First-principles data

compound; space group; case; functional; result
monoclinic Ba₂UO₂(PO₄)₂; C2/m, no. 12; -; DFT-PBE; "theoretical density 4.98 g cm⁻³; signed distance to the hull of all other phases (positive above) 7 meV per atom; cohesive energy 6.08 eV/atom"
Cs3Co2O5; P21; -; r2SCAN+U; "theoretical density 4.91 g cm⁻³; signed distance to the hull of all other phases (positive above) 31 meV per atom"
monoclinic CaRuF₅; C2/c, no. 15; -; DFT-PBE; "site magnetic moment (max.) 0.61 μ_B; saturation magnetic polarisation Js 0.11 T; unsigned degree of spin polarisation at EF 100 %; min(E_non-FM) − EFM 3 meV per magnetic atom"
cubic LiSiB; F4̄3m, no. 216; -; hybrid DFT (HSE06); "calculated min. direct gap 3.16 eV; theoretical density 2.47 g cm⁻³"
CsPbBi; C2/c; -; DFT (r2SCAN); calculated bandgap energy 1.31 eV
cubic Rb₂LiLaH₆; Fm3̄m, no. 225; nonmagnetic calculation; DFT (r2SCAN); "theoretical density 2.93 g cm⁻³; cohesive energy 2.38 eV/atom"
KBSe3; Cc; -; hybrid DFT (HSE06); calculated min. direct gap 2.49 eV
Tl3NbSe4; I-43m; -; DFT (r2SCAN); net magnetic moment μ 0.00 μB/atom